Simulation summary

rev-vdW-DF2 gives an ordered monolayer of C6H6O (R-OH → RO* + ½ H2, R = phenyl) on clean Ru(0001) (surface density 3.17 molecules per nm², 1 in each cell) (remark: not checked against measurements; a ring has leant over, and binds through its carbons) a monolayer formation energy per molecule from the uncoated substrate and the vapor (negative values favorable) of -1.26 eV and a monolayer formation energy per unit area from the uncoated surface and the gas (negative if favourable) of -4.0 eV/nm².